Simulation summary

I7Sc3Te in P3m1 | vdW-DF-cx | total magnetic moment per atom 0.00 μ_B/atom
AsF6Rb in Fm-3m | PBE0 | total magnetic moment per atom 0.00 μ_B/atom
Ca2C in Pnma | r²SCAN | total magnetic moment per atom 0.00 μ_B/atom
C3O3N3Br3 in Fmm2 | rev-vdW-DF2 | total magnetic moment per atom 0.00 μ_B/atom
FLiSeSr in P4/nmm | HSE | total magnetic moment per atom 0.00 μ_B/atom
P2RbRu2 in I4/mmm | r2SCAN+rVV10 | total magnetic moment per atom 0.00 μ_B/atom
CoF4 in P-1 | r2SCAN+U | total magnetic moment per atom 0.00 μ_B/atom
BiNaO6Ti2 in P4mm | r2SCAN+rVV10 | total magnetic moment per atom 0.00 μ_B/atom
BiBr3Cl3K3 in Pc | r2SCAN+rVV10 | total magnetic moment per atom 0.00 μ_B/atom
Be2Cr in Fd-3m | r²SCAN | total magnetic moment per atom 0.00 μ_B/atom
Bi4CoCuO8 in P2/c | r²SCAN (remark: the magnetic order is undecided) | total magnetic moment per atom 0.00 μ_B/atom
Co4FeSc in F-43m | r²SCAN | total magnetic moment per atom 1.48 μ_B/atom
Sc3Os2Al in P4/mmm | r²SCAN | total magnetic moment per atom 0.00 μ_B/atom
CrMnO6Y2 in P2_1/c | r²SCAN (remark: the magnetic order is undecided) | total magnetic moment per atom 0.00 μ_B/atom
Ni3Fe2O6 in C2/m | r2SCAN+U | total magnetic moment per atom 0.73 μ_B/atom
BBeLiO3 in P-1 | r²SCAN | total magnetic moment per atom 0.00 μ_B/atom
Cs2HfF6 in P-3m1 | HSEsol | total magnetic moment per atom 0.00 μ_B/atom
Cl5KTl2Zn in P2_1 | r2SCAN+rVV10 | total magnetic moment per atom 0.00 μ_B/atom
Eu2O4V in I4/mmm | GGA-PBE | total magnetic moment per atom 1.74 μ_B/atom
FeO3Tc in Pna2_1 | r2SCAN+U | total magnetic moment per atom 0.00 μ_B/atom
Al6Gd2PtSi4 in R-3m | r²SCAN (remark: the magnetic order is undecided) | total magnetic moment per atom 1.10 μ_B/atom
tetragonal Mn2Sb in P4/nmm | r2SCAN+rVV10 (remark: the magnetic order is undecided) | total magnetic moment per atom 0.31 μ_B/atom; vs lab value: saturation moment per atom 0.633 μB
Eu2RhRuSi2 in P-4m2 | GGA-PBE | total magnetic moment per atom 2.41 μ_B/atom
B3O3P in Amm2 | r²SCAN | total magnetic moment per atom 0.00 μ_B/atom
NiPTa in Pnma | r²SCAN | total magnetic moment per atom 0.00 μ_B/atom
I6Li2Pd in P-31m | r2SCAN+rVV10 | total magnetic moment per atom 0.00 μ_B/atom
La6Mn4O7P4 in P-4m2 | HSE | total magnetic moment per atom 0.00 μ_B/atom
Ba2H6Pd in Cmce | r²SCAN | total magnetic moment per atom 0.00 μ_B/atom
GdCuZn in Pnma | GGA-PBE | total magnetic moment per atom 0.00 μ_B/atom
AuInLi2 in F-43m | r²SCAN | total magnetic moment per atom 0.00 μ_B/atom
AlP5Si2 in Cmc2_1 | r²SCAN | total magnetic moment per atom 0.00 μ_B/atom
F4MnPb in Cmc2_1 | GGA-PBE | total magnetic moment per atom 0.00 μ_B/atom